Calculated properties

* Co(0001) (clean surface), reaction HfCp2Me2 → Hf(C5H5)2Me* + Me* (HfCp2Me2 = bis(cyclopentadienyl)dimethylhafnium), 0.84 nm² cell: rev-vdW-DF2//r²SCAN+rVV10 (remark: not checked against measurements) reaction energy (from the separated reactants to the adsorbed products, with the surface annealed) -1.50 eV
* amorphous HfO2 with 6.7 OH per nm², reaction O-H* + Hf(MeCp)2Me(OMe) → O-Hf(MeCp)2Me* + MeOH (Hf(MeCp)2Me(OMe) = methoxo(methyl)bis(methylcyclopentadienyl)hafnium) at a full inhibitor layer of ethanol (bound by EtOH + OH* → C2H5O* + H2O; 5.9 per nm²), 1.19 nm² cell: rev-vdW-DF2//r²SCAN+rVV10 (remark: not checked against measurements; a surface atom is drawn up, over an unknown barrier; one patch of a glass that a learned potential made) reaction energy (from the separated reactants to the adsorbed products) 1.40 eV
* Mo(110) (clean surface), reaction C8H20NSi* → CH2* + C7H18NSi* at a full inhibitor layer of butyl(dimethylamino)dimethylsilane (bound by SiMe2(nBu)(NMe2) → SiC8H20N* + ½ H2; 2.0 per nm²), 1.54 nm² cell: r²SCAN+rVV10 (remark: this method missed its lab check on layers' densities and losses; the products may lie far above their lowest places) reaction energy (to the adsorbed products) -0.30 eV
* α-cristobalite SiO2(101) with 4.9 single silanols per nm², reaction O-H* + HfCp(NMe2)3 → O-Hf(C5H5)(NMe2)2* + HNMe2 (HfCp(NMe2)3 = (cyclopentadienyl)tris(dimethylamido)hafnium), 1.63 nm² cell: HSE06-D3(BJ)//r²SCAN+rVV10 (remark: not checked against measurements) reaction energy (from the separated reactants to the adsorbed products) -2.25 eV, reaction energy (from the separated reactants to the separated products) -1.67 eV, desorption energy of the gaseous product 0.58 eV
* Cu(111) (clean surface), reaction HfCp2Me2 → Hf(C5H5)2Me* + Me* (HfCp2Me2 = bis(cyclopentadienyl)dimethylhafnium) at a full inhibitor layer of 3-hexyne (bound by hexyne → C6H9* + ½ H2; 2.7 per nm²), 1.48 nm² cell: optB88-vdW//r²SCAN+rVV10 (remark: not checked against measurements; a product has no bond to the surface, and might desorb; the inhibitors move aside, over an unknown barrier) reaction energy (from the separated reactants to the adsorbed products) 0.87 eV
* Ru(0001) (clean surface), reaction [C6H8]H* + RuO4 → [C6H8]ORuO2(OH)* at a full inhibitor layer of 1-hexyne (bound by BuCCH → C6H9* + ½ H2; 6.3 per nm²), 1.57 nm² cell: rev-vdW-DF2//r²SCAN+rVV10 (remark: not checked against measurements) reaction energy (from the separated reactants to the adsorbed products) -1.27 eV
* amorphous MoO3 with 4.1 OH per nm² (a model of molybdenum's native oxide), reaction O-H* + Ru(tmm)(CO)3 → O-Ru(CO)3(tmm·H)* (Ru(tmm)(CO)3 = tricarbonyl(trimethylenemethane)ruthenium) at a full inhibitor layer of pyridine (bound by pyridine → C5H4N* + H*; 2.0 per nm²), 1.46 nm² cell: HSE06-D3(BJ)//r²SCAN+rVV10 (remark: not checked against measurements; a structure isn't fully relaxed; its electronic state is in doubt; one patch of a glass that a learned potential made) reaction energy (from the separated reactants to the adsorbed products) -0.68 eV
* Si(100)-(2×1) with two Cl per dimer, one on each dimer atom, reaction MoCl5 → MoCl4(Cl)* + Cl* (in which the surface's Si-Cl bond parts, with what it took from the surface in brackets), 1.18 nm² cell: HSE06-D3(BJ)//r²SCAN+rVV10 (remark: not checked against measurements) reaction energy (from the separated reactants to the adsorbed products) -0.45 eV